monoclinic HfO2 (space group P21/c), Fe on Hf's site, net spin 6 μB at charge +2 and 5 μB at charge +1
functional: HSE06
remark: the same atoms are lower as another defect; the spin is unsure
mass-weighted displacement ΔQ between the charge states (+2/+1): 3.01 amu^½ Å
largest displacement of an atom between the charge states (+2/+1): 0.16 Å

beta-Si3N4 (space group P63/m), P on N's site, on the N site with 3 Si neighbours at a mean 1.74 Å, net spin 0 μB at charge 0 and 1 μB at charge -1
functional: DD-r2SCAN
remark: one charge is never the lowest (negative U)
mass-weighted displacement ΔQ between the charge states (0/-1): 2.33 amu^½ Å
largest displacement of an atom between the charge states (0/-1): 0.26 Å

O_i point defect near the interface of a-Al2O3 on a-InGa3Zn2O8, 6.4 Å into the amorphous InGa3Zn2O8 from interface 2, bonded to 1 O at charge +2, bonded to 1 Ga + 2 In + 1 Zn at charge -2
functional: HSE06
remark: one site in one model; the defect moves or rebonds away from this site; this method missed its lab check; includes rebonding
mass-weighted displacement ΔQ between the charge states (0/-2): 15.0 amu^½ Å

low quartz (silica), S-for-O substitution (S_O), M_tot = 0 μ_B at q = +2, M_tot = 1 μ_B at q = +1
functional: HSE06
remark: it has rearranged away from the named sites; the same atoms are lower as another defect
mass-weighted displacement ΔQ between the charge states (+2/+1): 8.90 amu^½ Å
largest displacement of an atom between the charge states (+2/+1): 0.75 Å

diamond-cubic germanium, Ag on a lattice site (Ag_Ge), M_tot = 1 μ_B at q = -2, M_tot = 0 μ_B at q = -3
functional: r2SCAN
remark: one charge would lose its carrier to a band
mass-weighted displacement ΔQ between the charge states (-2/-3): 1.96 amu^½ Å
largest displacement of an atom between the charge states (-2/-3): 0.07 Å

beta-Ga2O3 (space group C2/m), As on O's site, on the O site with 3 Ga neighbours at a mean 1.91 Å, net spin 0 μB at charge +1 and 1 μB at charge 0, in a metastable form at charge +1
functional: HISS
remark: one charge is never the lowest (negative U)
mass-weighted displacement ΔQ between the charge states (+1/0): 5.45 amu^½ Å
largest displacement of an atom between the charge states (+1/0): 0.78 Å

monoclinic zirconia (space group P2_1/c), Os-for-Zr substitution (Os_Zr), M_tot = 1 μ_B at q = -1, M_tot = 0 μ_B at q = -2
functional: DD-r2SCAN
mass-weighted displacement ΔQ between the charge states (-1/-2): 3.89 amu^½ Å
largest displacement of an atom between the charge states (-1/-2): 0.24 Å

zinc-blende Si0.5Ge0.5 (space group F-43m), Nb-for-Si substitution (Nb_Si), ordered compound, not a random alloy, M_tot(q = 0) = 1 μB, M_tot(q = -1) = 2 μB
functional: HSE06
mass-weighted displacement ΔQ between the charge states (0/-1): 0.85 amu^½ Å
largest displacement of an atom between the charge states (0/-1): 0.03 Å

interstitial H near the interface of Al2O3 on GaN(0001), 2.0 Å into the amorphous Al2O3 from interface 2, the N face, (000-1), of GaN against Al2O3, bonded to 1 O at charge +1, bonded to 2 Al at charge -1
functional: HSE06
remark: one site in one model; one charge is only metastable; this method missed its lab check; includes rebonding
mass-weighted displacement ΔQ between the charge states (+1/0): 7.3 amu^½ Å

zinc-blende indium phosphide (space group F-43m), P vacancy (V_P), M_tot = 0 μ_B at q = +1, M_tot = 1 μ_B at q = 0
functional: r2SCAN
remark: one charge is never the lowest (negative U)
mass-weighted displacement ΔQ between the charge states (+1/0): 11.00 amu^½ Å
largest displacement of an atom between the charge states (+1/0): 0.67 Å

vacant N site near the junction of Si3N4 with the (001) surface of Si, 1.6 Å from interface 2 in a-Si3N4, coordinated by 3 Si
functional: HSE06
remark: one site in one model; one charge is only metastable; the glass itself may hold the carrier; this method missed its lab check; includes rebonding
mass-weighted displacement ΔQ between the charge states (+1/-1): 8.0 amu^½ Å

4H-silicon carbide, B-for-C substitution (B_C), at the k site of C, total magnetic moment 1 μ_B for q = 0 and 0 μ_B for q = -1
functional: HSE06
mass-weighted displacement ΔQ between the charge states (0/-1): 0.77 amu^½ Å
largest displacement of an atom between the charge states (0/-1): 0.07 Å

α-gallium nitride, Na-for-Ga substitution (Na_Ga), M_tot = 2 μ_B at q = 0, M_tot = 1 μ_B at q = -1
functional: HSE06
mass-weighted displacement ΔQ between the charge states (0/-1): 1.67 amu^½ Å
largest displacement of an atom between the charge states (0/-1): 0.11 Å

wurtzite aluminum nitride (space group P6_3mc), Y-for-Al substitution next to an Al vacancy (Y_Al–V_Al), net magnetization 2 μB (q = -1), 1 μB (q = -2), metastable geometry for q = -1
functional: r2SCAN
mass-weighted displacement ΔQ between the charge states (-1/-2): 1.37 amu^½ Å
largest displacement of an atom between the charge states (-1/-2): 0.10 Å

oxygen vacancy (V_O) in the vicinity of the Al2O3/Al0.25Ga0.75N(0001) interface, N-face (000-1) Al0.25Ga0.75N/a-Al2O3 interface 2, site 1.1 Å into the Al2O3, bonded to 3 Al
functional: HSE06
remark: one site in one model; a nearby site is lower; a lower state of another sort isn't counted; the defect moves or rebonds away from this site; a lower structure may be missing; this method missed its lab check; includes rebonding
mass-weighted displacement ΔQ between the charge states (+2/0): 16.5 amu^½ Å

CuAu-type In0.5Ga0.5As, Pt-for-Ga substitution (Pt_Ga), M_tot = 0 μ_B at q = +1, M_tot = 1 μ_B at q = 0
functional: r2SCAN
remark: the spin is unsure
mass-weighted displacement ΔQ between the charge states (+1/0): 1.53 amu^½ Å
largest displacement of an atom between the charge states (+1/0): 0.06 Å

diamond cubic silicon, Sb on a lattice site next to a Cl interstitial (Sb_Si–Cl_i), net magnetization 1 μB (q = +1), 0 μB (q = 0), metastable geometry for q = +1
functional: DD-r2SCAN
remark: it has rearranged away from the named sites; one charge is never the lowest (negative U); the pair isn't bound at some charges
mass-weighted displacement ΔQ between the charge states (+1/0): 3.69 amu^½ Å
largest displacement of an atom between the charge states (+1/0): 0.42 Å

sinoite (disilicon dinitride oxide), O vacancy (V_O), M_tot = 0 μ_B at q = +2, M_tot = 1 μ_B at q = +1
functional: HISS
remark: one charge is never the lowest (negative U)
mass-weighted displacement ΔQ between the charge states (+2/+1): 4.25 amu^½ Å
largest displacement of an atom between the charge states (+2/+1): 0.51 Å

interstitial H near the interface of Al2O3 on As-terminated In0.5Ga0.5As(001), depth 1.6 Å in In0.5Ga0.5As from interface 2, bottom In0.5Ga0.5As(001) face (As-terminated) in contact with Al2O3, As coordination 1 at charge +1 and 1 at charge -1
functional: HSE06
remark: one site in one model; one charge is only metastable; not converged with the cell's size; this method missed its lab check; includes rebonding
mass-weighted displacement ΔQ between the charge states (+1/-1): 15.8 amu^½ Å

sapphire (alumina), Ru-for-Al substitution (Ru_Al), M_tot = 1 μ_B at q = 0, M_tot = 0 μ_B at q = -1
functional: DD-r2SCAN
mass-weighted displacement ΔQ between the charge states (0/-1): 1.02 amu^½ Å
largest displacement of an atom between the charge states (0/-1): 0.07 Å

IGZO (space group P2/m), F interstitial (F_i), ordered cations, spin moment of 2 μB in the +1 charge state and 1 μB in the 0 charge state, with the 0 state in a metastable geometry
functional: HSE06
remark: the same atoms are lower as another defect
mass-weighted displacement ΔQ between the charge states (+1/0): 3.82 amu^½ Å
largest displacement of an atom between the charge states (+1/0): 0.26 Å

zinc-blende gallium arsenide, Ru-for-Ga substitution (Ru_Ga), M_tot = 0 μ_B at q = +1, M_tot = 1 μ_B at q = 0
functional: r2SCAN
mass-weighted displacement ΔQ between the charge states (+1/0): 2.37 amu^½ Å
largest displacement of an atom between the charge states (+1/0): 0.12 Å

H_i point defect near the interface of a-Al2O3 on a-InGaZnO4, host a-InGaZnO4, depth from interface 1: 2.1 Å, bonded neighbors: 1 O at q = +1, 1 Zn at q = -1
functional: HSE06
remark: one site in one model; one charge is only metastable; this method missed its lab check; includes rebonding
mass-weighted displacement ΔQ between the charge states (+1/-1): 23.1 amu^½ Å

magnesium oxide (space group Fm-3m), S-for-O substitution (S_O), M_tot = 0 μ_B at q = +2, M_tot = 1 μ_B at q = +1
functional: r2SCAN
remark: the spin is unsure; one charge would lose its carrier to a band
mass-weighted displacement ΔQ between the charge states (+2/+1): 4.82 amu^½ Å
largest displacement of an atom between the charge states (+2/+1): 0.83 Å